First-principles data

With MACE-MPA-0 (machine-learned potential), we obtain for HfGeZrTiO<sub>8</sub> in Pm (remark: doubtful: the cell and its end members may not have kept one structure) an energy of mixing ΔE<sub>mix</sub> (reference states: Hf<sub>2</sub>ZrTiO<sub>8</sub> and Ge<sub>2</sub>ZrTiO<sub>8</sub>, both in space group P2/m) of 9.524 meV/atom.